thermal ALD of Ni2Si on Ni-terminated δ-Ni2Si(100) (axes b < a < c) from Ni(CO)4, then SiHCl3, then H2, doses: 10 Pa for 2 s then 100 Pa for 10 s then 100 Pa for 10 s, with 5 s purges
functional: a mean-field microkinetic model on optB88-vdW//rev-vdW-DF2 (worse than guessing on published processes)
remark: this model missed its lab check; growth from the precursor alone may be false; the model has no sink for the precursor's carbon, so any that stays limits growth; unlimited, CVD-like growth from an endless supply of gas, off the film's composition, with solid SiO2 favoured
net growth per cycle of nickel at a deposition temperature of 100 °C: 5700 atoms/nm²
net growth per cycle of silicon at a deposition temperature of 100 °C: 0.034 atoms/nm²

thermal ALD process NiCl₂ → SiH₃CH₃ for NiSi on NiSi(010) with mixed Ni/Si termination, axes b < a < c, doses: 10 Pa for 2 s then 100 Pa for 10 s, with 5 s purges
functional: a mean-field microkinetic model on rev-vdW-DF2 (worse than guessing on published processes)
remark: this model missed its lab check; growth may be false or begin too cold, as the functionals may put it too far downhill; growth from the precursor alone may be false; some by-products' volatility is assumed; saturation is unsure, as dense layers rebuild the surface; unlimited, CVD-like growth from an endless supply of gas, off the film's composition, with solid C favoured; the amount may depend on the film's assumed reach
net growth per cycle of nickel at a deposition temperature of 300 °C: 27 atoms/nm²
net growth per cycle of silicon at a deposition temperature of 300 °C: 38 atoms/nm²
net growth per cycle of nickel at a deposition temperature of 400 °C: 57 atoms/nm²
net growth per cycle of silicon at a deposition temperature of 400 °C: 110 atoms/nm²

thermal ALD recipe for Ni on Ni(111) (Ni(acac)2 dose, purge, H₂ dose, purge), doses: 10 Pa for 2 s then 100 Pa for 10 s, with 5 s purges, acac: acetylacetonate
functional: a mean-field microkinetic model on r²SCAN+rVV10//rev-vdW-DF2 (worse than guessing on published processes)
remark: this model missed its lab check; the model has no sink for the precursor's carbon, so any that stays limits growth; self-limited growth
net growth per cycle of nickel at a deposition temperature of 200 °C: 0.43 atoms/nm²
net growth per cycle of nickel at a deposition temperature of 300 °C: 1.6 atoms/nm²
net growth per cycle of nickel at a deposition temperature of 400 °C: 1.6 atoms/nm²